Compound, Space group, System, Functional, Remark, Result
In4S4TeSe, Imm2, sheared by +3% between the [010] and [001] axes, rMS-RPBEl, -, energy relative to the unstrained structure 1.323 meV/atom; τ 0.379 GPa
ZnGa2SeSTe2, P1, -3% biaxial strain parallel to (100), DFT (r2SCAN), -, energy relative to the unstrained structure 12.23 meV/atom; direction-averaged in-plane stress σip (positive for tension) -2.522 GPa
In5AlP4Sb2, P3m1, +0.75% uniaxial strain along [1-100], GAM, -, "energy relative to the unstrained structure 0.205 meV/atom; uniaxial stress (+ tensile, − compressive) 0.425 GPa"
AuTlBr4, C2/m, -2.25% biaxial strain in the (010) plane, r²SCAN+rVV10, -, energy relative to the unstrained structure 3.770 meV/atom; direction-averaged in-plane stress σip (positive for tension) -0.861 GPa
CaMnF6, R-3, -3% uniaxial strain along [0001], SevenNet-l3i5 (machine-learned potential), -, "energy relative to the unstrained structure 1.201 meV/atom; uniaxial stress (+ tensile, − compressive) -0.747 GPa"
barium nickel oxide BaNiO3, P6_3mc, +2% biaxial strain parallel to (0001), DFT (PBEsol), -, energy relative to the unstrained structure 6.510 meV/atom; direction-averaged in-plane stress σip (positive for tension) 3.822 GPa
GeSbSe3, R-3, +0.5% [1-100] uniaxial strain, PET-OMat-S+D3(BJ) (machine-learned potential), -, "energy relative to the unstrained structure 0.112 meV/atom; uniaxial stress (+ tensile, − compressive) 0.269 GPa"
ZB InP, -, -0.75% biaxial strain parallel to (110), DFT (PBEsol), -, energy relative to the unstrained structure 1.175 meV/atom; direction-averaged in-plane stress σip (positive for tension) -0.976 GPa
InAl2NAs2, P3m1, +1.5% biaxial strain in the (0001) plane, PET-OMAD-S (machine-learned potential), -, energy relative to the unstrained structure 4.553 meV/atom; direction-averaged in-plane stress σip (positive for tension) 2.379 GPa
AlBN2, Pmc2_1, -3.6% biaxial strain parallel to (100), optPBE-vdW, -, energy relative to the unstrained structure 44.64 meV/atom; direction-averaged in-plane stress σip (positive for tension) -24.50 GPa
magnesium lanthanum tin oxide MgLa2SnO6, R-3, +0.8% [0001] uniaxial strain, DFT (r2SCAN), -, "energy relative to the unstrained structure 0.549 meV/atom; uniaxial stress (+ tensile, − compressive) 1.699 GPa"
indium aluminum nitride InAl2N3, P3m1, -3% [0001] uniaxial strain, MACE-MPA-0 (machine-learned potential), -, "energy relative to the unstrained structure 11.59 meV/atom; uniaxial stress (+ tensile, − compressive) -10.07 GPa"
IrO2, P42/mnm, +1% uniaxial strain along [110], SevenNet-0 (machine-learned potential), -, "energy relative to the unstrained structure 0.959 meV/atom; uniaxial stress (+ tensile, − compressive) 2.825 GPa"
lead niobium oxide PbNb2O6, C2/m, -1.5% biaxial strain parallel to (001), DFT (PBEsol), -, energy relative to the unstrained structure 3.964 meV/atom; direction-averaged in-plane stress σip (positive for tension) -2.877 GPa
lithium niobium oxide Li3NbO4, I4/mmm, +1.5% biaxial strain parallel to (110), TM, -, energy relative to the unstrained structure 2.615 meV/atom; direction-averaged in-plane stress σip (positive for tension) 3.761 GPa
francium rubidium silver telluride FrRbAg2Te2, P-3m1, sheared by +1.12% between the [11-20] and [1-100] axes, PET-MAD-S 1.6 (machine-learned potential), -, energy relative to the unstrained structure 0.182 meV/atom; τ 0.153 GPa
Mo4S3SeTe4, P3m1, "+1.6% biaxial strain parallel to (0001), zero out-of-plane strain", rVV10, -, energy relative to the unstrained structure 6.381 meV/atom; direction-averaged in-plane stress σip (positive for tension) 2.711 GPa
indium bismuth oxide InBiO4, Cmmm, -1.5% biaxial strain parallel to (001), r²SCAN+D3(BJ), -, energy relative to the unstrained structure 4.516 meV/atom; direction-averaged in-plane stress σip (positive for tension) -3.679 GPa
barium tin fluoride BaSnF6, R-3m, +2% [11-20] uniaxial strain, DFT (r2SCAN), -, "energy relative to the unstrained structure 1.320 meV/atom; uniaxial stress (+ tensile, − compressive) 1.353 GPa"
thallium lead sulfide Tl2Pb2S3, C2/m, "+2% biaxial strain parallel to (001), zero out-of-plane strain", rVV10, -, energy relative to the unstrained structure 6.018 meV/atom; direction-averaged in-plane stress σip (positive for tension) 1.562 GPa
MgAgAs-type TiPtGe, -, -1.6% biaxial strain parallel to (001), PET-OMat-S (machine-learned potential), -, energy relative to the unstrained structure 4.862 meV/atom; direction-averaged in-plane stress σip (positive for tension) -2.736 GPa
GaBP2, R3m, +3% biaxial strain parallel to (0001), PET-OMAD-S+D3(BJ) (machine-learned potential), -, energy relative to the unstrained structure 19.02 meV/atom; direction-averaged in-plane stress σip (positive for tension) 6.287 GPa
CdZn3O4, R3m, "-2.4% biaxial strain in the (11-20) plane, other dimensions held", DFT (r2SCAN), doubtful: two programs disagree under PBEsol, energy relative to the unstrained structure 14.69 meV/atom
MnTiF6, Fm-3m, +1% uniaxial strain along [111], MACE-MPA-0 (machine-learned potential), -, "energy relative to the unstrained structure 0.191 meV/atom; uniaxial stress (+ tensile, − compressive) 0.376 GPa"